{"formula": "MgSO4", "sg": "I-4", "case": "(100) slab, 5.2 Å film", "xc": "HSE", "ionization potential (IP) [eV]": 9.46}
{"formula": "P2S3", "sg": "Pmn2_1", "case": "ultrathin sheet, 2 layers", "xc": "r²SCAN", "ionization potential (IP) [eV]": 6.31}
{"formula": "GeHfO3", "sg": "R3m", "case": "(11-20) slab, 8.6 Å film", "xc": "HSE", "ionization potential (IP) [eV]": 6.40}
{"formula": "CdS", "sg": "P42/mnm", "case": "(101) surface, 10.7 Å film", "expt.": "CdS (phase not stated): ionisation energy = 7.26 eV (photothreshold)", "xc": "optB88-vdW", "ionization potential (IP) [eV]": 6.11}
{"formula": "Sr2FeNbO6", "sg": "P2_1/c", "case": "(010) slab, 11.1 Å film", "xc": "HSE", "remark": "not the ground state", "ionization potential (IP) [eV]": 6.31}
{"formula": "Mg3S2Se", "sg": "Immm", "case": "(010) slab, 13.2 Å film", "xc": "r2SCAN+D4", "ionization potential (IP) [eV]": 5.30}
{"formula": "RhAsS", "sg": "Pca2_1", "case": "(010) slab, 11.5 Å film", "xc": "TASK", "ionization potential (IP) [eV]": 4.89}
{"formula": "ordered Cd0.8Hg0.2S0.6Se0.4", "sg": "Imm2", "case": "(100) slab, 8.4 Å film", "xc": "HSE", "ionization potential (IP) [eV]": 6.38}